DFT results

Zr2As [I4/mmm] (at 8 GPa) was studied in hybrid DFT (HSE06), where its density of states within about 0.2 eV of the Fermi energy equals 0.459 states/eV per atom.
CaIr2SiGe [No. 107] was studied in DFT-PBEsol, where its density of states within about 0.2 eV of the Fermi energy equals 0.278 states/eV per atom, its VRH shear modulus G equals 85.34 GPa, its VRH Young's modulus equals 213.7 GPa, its elastic stiffness constant C11 equals 273.7 GPa, its elastic stiffness constant C12 equals 108.5 GPa and its elastic stiffness constant C13 equals 79.81 GPa.
CaTi2Pt2 [No. 139] was studied in LDA (VWN), where its density of states within about 0.2 eV of the Fermi energy equals 0.639 states/eV per atom.
Ca2HfVSb4 [No. 10] was studied in rVV10, where its density of states within about 0.2 eV of the Fermi energy equals 0.575 states/eV per atom, its spin polarization around the Fermi energy equals 61.15 % and its maximum atom-resolved spin moment equals 1.735 Bohr magnetons.
PtRhAl2 [I-4m2] (on the lattice of PtNiAl2) was studied in vdW-DF, where its density of states within about 0.2 eV of the Fermi energy equals 0.441 states/eV per atom and its average Fermi velocity equals 5.779 10⁵ m/s.
Within AM05, ReMo2Mn [No. 216] (remark: not the ground state) is found to have a density of states within about 0.2 eV of the Fermi energy of 1.091 states/eV per atom, an average Fermi velocity of 2.376 10⁵ m/s, a spin polarization around the Fermi energy of 53.55 % and a maximum atom-resolved spin moment of 2.182 Bohr magnetons.
VSn2S3Se3 [No. 146] (+2.4% biaxial strain in the (0001) plane) was studied in rVV10, where its density of states within about 0.2 eV of the Fermi energy equals 0.327 states/eV per atom, its strain energy Es equals 9.085 meV/atom and its avg. in-plane stress (+ = tension) equals 2.462 GPa.
Within DFT (r2SCAN), Ag3Zn [No. 139] is found to have a density of states within about 0.2 eV of the Fermi energy of 0.262 states/eV per atom, an average Fermi velocity of 13.95 10⁵ m/s, an unscreened plasma energy averaged over polarisation directions of 9.163 eV, an ab-plane unscreened plasma frequency of 9.111 eV, a free-carrier plasma energy in the c direction of 9.264 eV and a directionally averaged resistivity–mean free path product of 8.433 10⁻¹⁶ Ω m².
BaCrNiAs2 [I-4m2] (at 8 GPa) was studied in vdW-DF-cx, where its density of states within about 0.2 eV of the Fermi energy equals 0.503 states/eV per atom, its spin polarization around the Fermi energy equals 43.92 % and its maximum atom-resolved spin moment equals 2.118 Bohr magnetons.
Within HISS+SOC, La3CoSn [No. 221] (-0.8% biaxial strain in the (111) plane) is found to have a density of states within about 0.2 eV of the Fermi energy of 0.572 states/eV per atom, a strain energy Es of 1.398 meV/atom and an avg. in-plane stress (+ = tension) of -0.954 GPa.
YPtAuAg [No. 119] (+1% uniaxial strain along [001]) was studied in DFT-PBEsol, where its density of states within about 0.2 eV of the Fermi energy equals 0.326 states/eV per atom, its average Fermi velocity equals 6.158 10⁵ m/s, its strain energy Es equals 0.617 meV/atom and its applied uniaxial stress (σ > 0 for tension) equals 1.229 GPa.
Sn2PbSi5 [Cmm2] was studied in DFT-PBEsol, where its density of states within about 0.2 eV of the Fermi energy equals 0.093 states/eV per atom, its VRH shear modulus G equals 33.58 GPa, its VRH Young's modulus equals 85.65 GPa, its Poisson's ratio from the Hill-averaged bulk and shear moduli equals 0.275, its polycrystalline longitudinal sound velocity equals 4.757 km s⁻¹ and its transverse sound velocity vt of the polycrystalline aggregate equals 2.648 km s⁻¹.
Within DFT (r2SCAN), Ca2Ag3Sn [No. 166] is found to have a density of states within about 0.2 eV of the Fermi energy of 0.468 states/eV per atom, an unscreened plasma energy averaged over polarisation directions of 4.684 eV, an ab-plane unscreened plasma frequency of 4.168 eV, a free-carrier plasma energy in the c direction of 5.574 eV, a directionally averaged resistivity–mean free path product of 15.51 10⁻¹⁶ Ω m² and a basal-plane ρλ of 18.42 10⁻¹⁶ Ω m².
C40 TaGe2 was studied in hybrid DFT (HSE06), where its density of states within about 0.2 eV of the Fermi energy equals 0.321 states/eV per atom.
Within DFT-PBEsol, LaGa2Si2 [No. 164] is found to have a density of states within about 0.2 eV of the Fermi energy of 0.425 states/eV per atom, an unscreened plasma energy averaged over polarisation directions of 4.184 eV, an ab-plane unscreened plasma frequency of 4.723 eV, a free-carrier plasma energy in the c direction of 2.813 eV, a directionally averaged resistivity–mean free path product of 17.93 10⁻¹⁶ Ω m² and a basal-plane ρλ of 14.80 10⁻¹⁶ Ω m².
Y2Ga2Se [R-3m] was studied in DFT (r2SCAN), where its density of states within about 0.2 eV of the Fermi energy equals 0.216 states/eV per atom, its unscreened plasma energy averaged over polarisation directions equals 2.838 eV, its ab-plane unscreened plasma frequency equals 2.599 eV, its free-carrier plasma energy in the c direction equals 3.263 eV, its directionally averaged resistivity–mean free path product equals 38.38 10⁻¹⁶ Ω m² and its basal-plane ρλ equals 46.16 10⁻¹⁶ Ω m².